First-principles data

r²SCAN run on InSbTe3, 2D sheet, uniaxial strain of +2% parallel to the shortest primitive vector (remark: doubtful) finished: CBM depth below vacuum = 4.6 eV